Q: What does r2SCAN+D3(BJ) give for monoclinic SSiTe [C2]?
A: The Hill-averaged shear modulus G_H is 6.45 GPa, the VRH Young's modulus is 16.49 GPa and the Hill-averaged Poisson ratio is 0.280.

Q: What does PET-MAD-S 1.6 (machine-learned potential) give for trigonal As2O6Ra [P-31m]?
A: The Hill-averaged shear modulus G_H is 54.68 GPa, the VRH Young's modulus is 140.0 GPa, the C11 is 225.2 GPa, the C12 is 80.46 GPa, the C13 is 60.92 GPa and the C33 is 136.6 GPa.

Task: estimate the PET-OMAD-S (machine-learned potential) result for hexagonal ordered Na0.75Li0.25BC [P-6m2].
Answer: Hill-averaged shear modulus G_H 66.88 GPa, VRH Young's modulus 169.1 GPa, C11 386.4 GPa, C12 151.4 GPa, C13 -12.88 GPa and C33 187.9 GPa

Task: estimate the MACE-MPA-0 (machine-learned potential) result for Hf3Ti2NbCoSb2 [Amm2].
Answer: Hill-averaged shear modulus G_H 56.26 GPa, VRH Young's modulus 149.1 GPa, maximum zone-centre phonon frequency ω_max of the modelled cell 199.2 cm-1, formation energy referenced to the P-62m phases of Hf3Ti3CoSb2 and Hf3Nb3CoSb2 -3.765 meV/atom, Hill-averaged Poisson ratio 0.325 and longitudinal sound velocity v_l (polycrystalline) 4.686 km s⁻¹

Q: What does PET-OMAD-S (machine-learned potential) give for orthorhombic ordered Zr2PtPdAl1.5Ga0.5 [Imm2]?
A: The Hill-averaged shear modulus G_H is 46.52 GPa, the VRH Young's modulus is 125.0 GPa, the maximum zone-centre phonon frequency ω_max of the modelled cell is 330.2 cm-1, the formation energy referenced to the P-6m2 phases of Zr2PtPdGa2 and Zr2PtPdAl2 is 1.116 meV/atom, the Hill-averaged Poisson ratio is 0.343 and the longitudinal sound velocity v_l (polycrystalline) is 4.598 km s⁻¹.

Task: estimate the EAM (force field) result for Ag5Al2 [R-3m].
Answer: Hill-averaged shear modulus G_H 30.73 GPa, VRH Young's modulus 83.79 GPa, C11 154.0 GPa, C12 82.01 GPa, C13 72.36 GPa and C33 158.2 GPa

Task: estimate the r2SCAN meta-GGA result for monoclinic Al2As2InSb [Cm].
Answer: Hill-averaged shear modulus G_H 35.06 GPa, VRH Young's modulus 88.62 GPa, Hill-averaged Poisson ratio 0.264, longitudinal sound velocity v_l (polycrystalline) 4.889 km s⁻¹, shear sound speed (polycrystalline) 2.769 km s⁻¹ and Debye temperature from elastic constants 306.9 K

Task: estimate the GGA-PBEsol result for LaGaSbBi [C2221].
Answer: Hill-averaged shear modulus G_H 33.76 GPa, VRH Young's modulus 85.47 GPa, Hill-averaged Poisson ratio 0.266, longitudinal sound velocity v_l (polycrystalline) 3.634 km s⁻¹, shear sound speed (polycrystalline) 2.052 km s⁻¹ and Debye temperature from elastic constants 224.0 K

Q: What does MEAM (force field) give for rhombohedral Al9CoNi5 [R3]?
A: The Hill-averaged shear modulus G_H is 56.32 GPa, the VRH Young's modulus is 145.7 GPa, the maximum zone-centre phonon frequency ω_max of the modelled cell is 446.2 cm-1, the formation energy referenced to the P-3m1 phases of Co2Al3 and Ni2Al3 is 14.38 meV/atom, the Hill-averaged Poisson ratio is 0.294 and the longitudinal sound velocity v_l (polycrystalline) is 6.393 km s⁻¹.

Task: estimate the SevenNet-0 (machine-learned potential) result for monoclinic Ba2O10Ru3 [C2/m].
Answer: Hill-averaged shear modulus G_H 23.99 GPa, VRH Young's modulus 63.21 GPa, Hill-averaged Poisson ratio 0.317, longitudinal sound velocity v_l (polycrystalline) 4.052 km s⁻¹, shear sound speed (polycrystalline) 2.096 km s⁻¹ and Debye temperature from elastic constants 283.6 K

Q: What does PET-OMat-S (machine-learned potential) give for Pb4SnSe5 [Immm]?
A: The Hill-averaged shear modulus G_H is 22.51 GPa, the VRH Young's modulus is 57.55 GPa, the Hill-averaged Poisson ratio is 0.278, the longitudinal sound velocity v_l (polycrystalline) is 3.118 km s⁻¹, the shear sound speed (polycrystalline) is 1.729 km s⁻¹ and the Debye temperature from elastic constants is 185.4 K.

Q: What does SevenNet-l3i5 (machine-learned potential) give for monoclinic Ag5Cu3 [C2/m]?
A: The Hill-averaged shear modulus G_H is 25.19 GPa, the VRH Young's modulus is 69.89 GPa, the Hill-averaged Poisson ratio is 0.388, the longitudinal sound velocity v_l (polycrystalline) is 3.777 km s⁻¹, the shear sound speed (polycrystalline) is 1.619 km s⁻¹ and the Debye temperature from elastic constants is 217.2 K.

Q: What does PET-OMat-S (machine-learned potential) give for Y4Co2In3Ga [Cm]?
A: The Hill-averaged shear modulus G_H is 23.98 GPa, the VRH Young's modulus is 63.76 GPa, the maximum zone-centre phonon frequency ω_max of the modelled cell is 192.9 cm-1, the Hill-averaged Poisson ratio is 0.329, the longitudinal sound velocity v_l (polycrystalline) is 3.829 km s⁻¹ and the shear sound speed (polycrystalline) is 1.931 km s⁻¹.

Q: What does MACE-MPA-0+D3(BJ) (machine-learned potential) give for monoclinic NbO10V3 [Pm]?
A: The Hill-averaged shear modulus G_H is 36.94 GPa, the VRH Young's modulus is 96.04 GPa and the Hill-averaged Poisson ratio is 0.300.

Q: What does MACE-MPA-0 (machine-learned potential) give for orthorhombic As4BGa7Sb4 [Amm2]?
A: The Hill-averaged shear modulus G_H is 27.92 GPa, the VRH Young's modulus is 71.79 GPa, the Hill-averaged Poisson ratio is 0.286 and the calculated Vickers hardness (empirical relation) is 4.216 GPa.

Q: What does GGA-PBEsol give for cubic RhSbZr [F-43m]?
A: The Hill-averaged shear modulus G_H is 68.79 GPa, the VRH Young's modulus is 179.4 GPa, the C11 is 239.9 GPa, the C12 is 108.5 GPa, the C44 is 70.95 GPa and the Hill-averaged Poisson ratio is 0.304.

Task: estimate the PET-OMat-S (machine-learned potential) result for trigonal Co4Fe [P-3m1].
Answer: Hill-averaged shear modulus G_H 65.21 GPa, VRH Young's modulus 140.1 GPa, C11 200.2 GPa, C12 72.70 GPa, C13 -31.21 GPa and C33 123.3 GPa

Task: estimate the MACE-MPA-0 (machine-learned potential) result for tetragonal ordered AlP0.5As0.5 [I-42d].
Answer: Hill-averaged shear modulus G_H 41.39 GPa, VRH Young's modulus 107.9 GPa, C11 127.8 GPa, C12 73.80 GPa, C13 74.42 GPa and C33 125.3 GPa

Task: estimate the MACE-MPA-0 (machine-learned potential) result for trigonal ordered Ba0.5Ca0.5AuAs [P-3m1].
Answer: Hill-averaged shear modulus G_H 28.33 GPa, VRH Young's modulus 71.50 GPa, C11 114.0 GPa, C12 41.71 GPa, C13 27.87 GPa and C33 58.19 GPa

Q: What does MACE-MPA-0 (machine-learned potential) give for Bi3SbO2S4 [Cm] (remark: doubtful: it relaxed to a cell whose proportions differ from the given one's by over 8%)?
A: The Hill-averaged shear modulus G_H is 15.95 GPa, the VRH Young's modulus is 41.19 GPa, the maximum zone-centre phonon frequency ω_max of the modelled cell is 529.6 cm-1, the Hill-averaged Poisson ratio is 0.291, the longitudinal sound velocity v_l (polycrystalline) is 2.910 km s⁻¹ and the shear sound speed (polycrystalline) is 1.579 km s⁻¹.

Task: estimate the PET-MAD-S 1.6 (machine-learned potential) result for monoclinic Ag2Se8Sn3 [C2/m].
Answer: Hill-averaged shear modulus G_H 15.07 GPa, VRH Young's modulus 40.32 GPa, Hill-averaged Poisson ratio 0.338, longitudinal sound velocity v_l (polycrystalline) 3.248 km s⁻¹, shear sound speed (polycrystalline) 1.608 km s⁻¹ and Debye temperature from elastic constants 180.5 K

Task: estimate the MACE-MPA-0+D3(BJ) (machine-learned potential) result for Na2HOBr [P21/m].
Answer: Hill-averaged shear modulus G_H 13.78 GPa, VRH Young's modulus 35.54 GPa, Hill-averaged Poisson ratio 0.289, longitudinal sound velocity v_l (polycrystalline) 4.000 km s⁻¹, shear sound speed (polycrystalline) 2.178 km s⁻¹ and Debye temperature from elastic constants 285.1 K

Q: What does r2SCAN+D3(BJ) give for monoclinic mercury sulfide [C2]?
A: The Hill-averaged shear modulus G_H is 13.84 GPa, the VRH Young's modulus is 34.51 GPa, the C11 is 38.10 GPa, the C12 is 9.57 GPa, the C13 is 15.78 GPa and the C33 is 49.55 GPa.

Q: What does GGA-PBEsol give for monoclinic BrLiO2Po [P21/m]?
A: The Hill-averaged shear modulus G_H is 18.81 GPa, the VRH Young's modulus is 48.56 GPa, the Hill-averaged Poisson ratio is 0.291, the longitudinal sound velocity v_l (polycrystalline) is 3.293 km s⁻¹ and the shear sound speed (polycrystalline) is 1.789 km s⁻¹.

Task: estimate the MACE-MPA-0 (machine-learned potential) result for triclinic AlMo3V3 [P-1].
Answer: Hill-averaged shear modulus G_H 79.06 GPa, VRH Young's modulus 212.4 GPa, Hill-averaged Poisson ratio 0.344, longitudinal sound velocity v_l (polycrystalline) 6.604 km s⁻¹, shear sound speed (polycrystalline) 3.224 km s⁻¹ and Debye temperature from elastic constants 441.3 K

Q: What does r2SCAN meta-GGA give for orthorhombic ordered AlAs0.8Sb0.2 [Imm2]?
A: The Hill-averaged shear modulus G_H is 42.12 GPa, the VRH Young's modulus is 105.6 GPa, the Hill-averaged Poisson ratio is 0.253, the calculated Vickers hardness (empirical relation) is 6.360 GPa, the longitudinal sound velocity v_l (polycrystalline) is 5.763 km s⁻¹ and the shear sound speed (polycrystalline) is 3.314 km s⁻¹.

Task: estimate the PET-MAD-S 1.6 (machine-learned potential) result for SnSi7C8 [Pmm2].
Answer: Hill-averaged shear modulus G_H 161.4 GPa, VRH Young's modulus 381.2 GPa, Hill-averaged Poisson ratio 0.181 and calculated Vickers hardness (empirical relation) 24.38 GPa

Task: estimate the r2SCAN meta-GGA result for monoclinic Hf5In4Nb3 [Cm].
Answer: Hill-averaged shear modulus G_H 44.90 GPa, VRH Young's modulus 120.2 GPa, Hill-averaged Poisson ratio 0.339, longitudinal sound velocity v_l (polycrystalline) 4.100 km s⁻¹, shear sound speed (polycrystalline) 2.026 km s⁻¹ and Debye temperature from elastic constants 246.9 K

Task: estimate the PET-OMAD-S (machine-learned potential) result for TiNbRu2 [P4/mmm].
Answer: Hill-averaged shear modulus G_H 74.93 GPa, VRH Young's modulus 202.2 GPa, C11 331.0 GPa, C12 140.7 GPa, C13 189.8 GPa and C33 314.0 GPa

Q: What does GGA-PBEsol give for monoclinic CdK4PbSnZn [Cm]?
A: The Hill-averaged shear modulus G_H is 8.31 GPa, the VRH Young's modulus is 21.02 GPa, the maximum zone-centre phonon frequency ω_max of the modelled cell is 204.3 cm-1, the formation energy referenced to the Amm2 phases of K4Zn2PbSn and K4Cd2PbSn is 1.283 meV/atom, the Hill-averaged Poisson ratio is 0.265 and the longitudinal sound velocity v_l (polycrystalline) is 2.608 km s⁻¹.

Task: estimate the MACE-MPA-0 (machine-learned potential) result for trigonal ordered In0.5Al0.5As0.25Sb0.75 [P3m1].
Answer: Hill-averaged shear modulus G_H 21.48 GPa, VRH Young's modulus 55.92 GPa, C11 74.49 GPa, C12 35.68 GPa, C13 26.44 GPa and C33 97.64 GPa

Q: What does GGA-PBEsol give for monoclinic ordered CuAlSe0.5Te1.5 [C2]?
A: The Hill-averaged shear modulus G_H is 26.22 GPa, the VRH Young's modulus is 68.81 GPa and the Hill-averaged Poisson ratio is 0.312.